DFT results

| Crystal | Symmetry | Case | Method | Remark | Equilibrium activation energy of diffusion by Ti vacancies, from its most stable site (Ti-rich) [eV] | Equilibrium activation energy of diffusion by N vacancies, from its most stable site (Ti-rich) [eV] | Equilibrium activation energy of diffusion by Ti vacancies, from its most stable site (N-rich) [eV] | Equilibrium activation energy of diffusion by N vacancies, from its most stable site (N-rich) [eV] |
|---|---|---|---|---|---|---|---|---|
| titanium(III) nitride | Fm-3m | dissolved Ir, element-rich limits at μi = μi(pure element) or where a vacancy formation energy reaches zero, other compounds neglected | PBEsol on r2SCAN geometries | the same calculation in r2SCAN missed its lab check | 6.36 | 3.07 | 3.46 | 10.33 |